A neutral S vacancy defect (site 4 of 8) in HfSn3S8 (space group Pm) (24-atom cell) was studied in GGA-PBEsol, where its calculated E_LUMO − E_HOMO equals 0.000 eV.

A neutral Ge vacancy defect (site 3 of 4) in ordered Sn0.125Ge0.875 (space group P-4m2) (32-atom cell) was studied in HSE, where its calculated E_LUMO − E_HOMO equals 0.000 eV.

A neutral As vacancy defect (site 2 of 6) in In2Ga5As6Sb (space group Imm2) (28-atom cell) was studied in HSE12s (remark: doubtful: the moment doesn't fit the electron count, so bands are partly filled on this k-mesh), where its calculated E_LUMO − E_HOMO equals 0.000 eV, its net spin magnetic moment per cell equals 0.750 μB and its largest local spin magnetic moment μ_spin equals 0.105 μB.

A K atom occupying a Sc lattice site in monoclinic wolframite ScNbO4 (1 in 8) was studied in r²SCAN, where its calculated E_LUMO − E_HOMO equals 1.122 eV.

An As atom occupying a N lattice site (next to 4 Sc and 2 Y) in ordered YSc1.5In0.5N3 (space group P2/m) (1 in 12) was studied in AM05, where its calculated E_LUMO − E_HOMO equals 0.054 eV.

Within GGA-PBEsol, Na substituting for Pd in pyrite-type PdN2 (space group Pa-3) (1 in 8) is found to have a calculated E_LUMO − E_HOMO of 0.000 eV.

Within evGW0@r2SCAN, a P atom occupying a S lattice site in KN2O2SF5 (space group P21/m) (1 in 4) is found to have a calculated E_LUMO − E_HOMO of 4.524 eV.

Within r2SCAN+rVV10, a Ga atom occupying a Pb lattice site in TiPdPb (space group F-43m) (1 in 8) is found to have a calculated E_LUMO − E_HOMO of 0.000 eV.

Within r2SCAN+SOC, a neutral Au-on-Ca antisite in CaLaAuSn (space group F-43m) (32-atom cell) is found to have a calculated E_LUMO − E_HOMO of 0.000 eV.

A Li atom occupying a Mn lattice site (next to 4 Co and 4 Mn) in Mn2CoAl (space group F-43m) (1 in 16) was studied in BEEF-vdW, where its calculated E_LUMO − E_HOMO equals 0.000 eV.

Within HSE, Sn substituting for Bi (site 1 of 3) in Bi4Se3O4 (space group Amm2) (12.5% Sn) is found to have a calculated E_LUMO − E_HOMO of 0.000 eV.

A Ta atom occupying a Cu lattice site in chalcopyrite CuGaSe2 (1 in 8) was studied in GGA-PBEsol (remark: doubtful: the moment doesn't fit the electron count, so bands are partly filled on this k-mesh), where its calculated E_LUMO − E_HOMO equals 0.000 eV.

Within LDA, a Co atom occupying a Ni lattice site in Sc2Ni (space group Fd-3m) (1 in 8) is found to have a calculated E_LUMO − E_HOMO of 0.000 eV.

A Si atom occupying a Te lattice site in Sb2Se2Te (space group R3m) (25% Si) was studied in PBE0 (remark: doubtful: the run may have ended in a false, metastable or unconverged electronic or spin state), where its calculated E_LUMO − E_HOMO equals 0.000 eV.

A W atom occupying a Cu lattice site in chalcostibite CuSbS2 (space group Pnma) (1 in 8) was studied in HSE (remark: doubtful: the k-points may have missed a band edge, or a crossing of bands), where its calculated E_LUMO − E_HOMO equals 0.192 eV.

A B atom occupying a Si lattice site (site 1 of 3) in ordered Sn0.4Si0.6 (space group I-4m2) (8.33% B) was studied in optB88-vdW, where its calculated E_LUMO − E_HOMO equals 0.000 eV.